[r2SCAN on HSE06 geometries] aluminum nitride (AlN), Ti-Sc pair (TiAl–ScAl), charge 0, spin 1/2, about Cs symmetry, nucleus: N with 2 Al at 1.85 Å, 1 Sc at 2.03 Å and 1 Ti at 2.03 Å, 2.03 Å from the atom with the most spin: quadrupole coupling eQVzz/h of ¹⁴N = -1.06 MHz, net spin on the atom (in its Voronoi cell) = 0.037 electrons